First-principles data

- ZrSSe on Mo0.5W0.5Se2: r2SCAN+rVV10 with HSE06 band edges (remark: this method failed a lab check: barrier for holes) hole barrier from the lower sheet into the upper 0.831 eV
- Sn3In3Cd2O12 (I2_13, #199): r2SCAN energy of formation -1.7 eV per atom
- film of Fe (110) on AlN (10-10): r2SCAN+rVV10 shortest distance across 1.96 Å, interface dipole 1.11 eV
- WV4TiB2 (Amm2, #38): r2SCAN energy of formation -0.4 eV per atom